compound  space group  system  method  remark  result
strontium gadolinium molybdenum oxide (Sr2GdMoO6)  P2_1/c  (010)-oriented surface  r²SCAN  -  specific surface energy 1.0 J/m^2
Ba2Zr3WF20  P1  -  HSE06  -  calculated direct gap Eg^dir 3.53 eV
Tb(CN2)F  Cmcm  -  HSE06  4f levels left out  calculated band gap 4.1 eV
Ba-Pt-Au-Sn compound BaPtAuSn2  P4/nmm  (112)-oriented surface, slab: large  r²SCAN  -  hydrogen adsorption energy calculated with the r²SCAN functional -0.18 eV; sulfur adsorption energy calculated with the r²SCAN functional -1.38 eV; r2SCAN adsorption energy of H relative to that of S 1.20 eV